Simulation summary

When the (010) surface of Ag2SiTe3 [Cc] (19.9 Å film) is calculated with MS0, the ionization potential is 5.0 eV.
When KMnCl3(1 0 0) [P4/mbm, No. 127] (6.9 Å thin film) is calculated with BEEF-vdW (remark: not the ground state), the ionization potential is 5.4 eV.
We ran HSE06+D3 on a sheet of dehydroxylated pyrophyllite (Al2Si4O11) [P-1] (1 layer) and found that its ionization potential is 8.1 eV.
We ran r2SCAN on Bi3SbS6(1 1 0) [Cmc2_1, No. 36] (8.5 Å thin film) and found that its ionization potential is 5.4 eV.
We ran r2SCAN on the (100) surface of Ga3N2P [Imm2] (6.8 Å film) and found that its ionization potential is 5.6 eV.
When PbClI(1 0 0) [P4/nmm, No. 129] (14.2 Å thin film) is calculated with PBEsol, the ionization potential is 6.3 eV.
We ran HISS on M'-GdTaO4(0 1 0) (10.9 Å thin film) and found that its ionization potential is 9.2 eV.
We ran PBEsol on a 2D sheet of CdPSe2S and found that its ionization potential is 5.7 eV.
We ran HISS on the (11-20) surface of Pb2STe [R3m] (8.5 Å film) and found that its ionization potential is 5.2 eV.
We ran HSE06 on the (010) surface of Te [P212121] (17.0 Å film) and found that its ionization potential is 4.9 eV. Experiment gives Te (P3121) an ionisation energy of 4.9 eV (photoemission threshold).
When BaLaNO(11-20) [R3m, No. 160] (5.7 Å thin film) is calculated with HISS, the ionization potential is 2.9 eV.
When Cs2HfCl4Br2(1 0 0) [C2/m, No. 12] (12.7 Å thin film) is calculated with r2SCAN, the ionization potential is 6.3 eV.
When Rb2HfF6(11-20) [P-3m1, No. 164] (6.1 Å thin film) is calculated with N12-SX, the ionization potential is 9.6 eV.
When GaAl2P2Sb(1 0 0) [I-4m2, No. 119] (10.0 Å thin film) is calculated with WC, the ionization potential is 4.9 eV.
We ran r2SCAN on the (110) surface of Rb5Cl4I [I4/mmm] (10.1 Å film) and found that its ionization potential is 5.8 eV.
When the (11-20) surface of KNaCd2Sb2 [P-3m1] (7.2 Å film) is calculated with HSE06, the ionization potential is 4.2 eV.
We ran r²SCAN+rVV10 on a 2D sheet of SnGeO3 [R-3, No. 148] (layer count 2) and found that its ionization potential is 5.3 eV.
We ran PBEsol+D3 on the (100) surface of KAg3Te2 [C2/m] (15.7 Å film) and found that its ionization potential is 3.7 eV.
We ran WC on AuGaSe2(1 0 1) [I-42m, No. 121] (5.1 Å thin film) and found that its ionization potential is 5.7 eV.
When In2B2PAs3(0 1 0) [Cm, No. 8] (3.7 Å thin film) is calculated with PBEsol, the ionization potential is 5.3 eV.
When the (10-11) surface of PdTl2F6 [P-3m1] (10.4 Å film) is calculated with HSE06, the ionization potential is 8.5 eV.
When MgHg2Zn2Te5(11-20) [R3m, No. 160] (4.5 Å thin film) is calculated with AM05, the ionization potential is 5.4 eV.
When a 2D sheet of ZnMoF6 [C2/m, No. 12] (layer count 2) is calculated with r²SCAN+rVV10, the ionization potential is 6.6 eV.
We ran HSE06 on the (010) surface of ScGaN2 [Cm] (5.1 Å film) and found that its ionization potential is 4.9 eV.
We ran HSE06 on the neutral point defect V_Zn in a sheet of PbZnTe2 (36 atoms/cell) (remark: doubtful) and found that its ionization potential is 5.8 eV.
When AlB2P2As(1 0 0) [C2, No. 5] (5.1 Å thin film) is calculated with r²SCAN+SOC, the ionization potential is 5.2 eV.
When the (010) surface of BeCuGaSe3 [Cm] (7.7 Å film) is calculated with PBEsol, the ionization potential is 5.3 eV.
We ran HISS+SOC on Cs2RbAsF6(1 1 0) [Fm-3m, No. 225] (10.0 Å thin film) and found that its ionization potential is 6.5 eV.
We ran PBEsol on Pb4SnS5(1 1 0) [I4/m, No. 87] (19.7 Å thin film) and found that its ionization potential is 4.0 eV.
When Cs2Zn2STe2(1 1 0) [C2/m, No. 12] (4.1 Å thin film) is calculated with HISS+SOC, the ionization potential is 4.8 eV.
We ran HSE06 on BaIrSbO6(11-20) [P312, No. 149] (5.3 Å thin film) and found that its ionization potential is 6.5 eV.
We ran sX-LDA on PdAsS(0 0 1) [P2_13, No. 198] (11.8 Å thin film) (remark: doubtful: this k-mesh is coarse for a metal) and found that its ionization potential is 5.5 eV.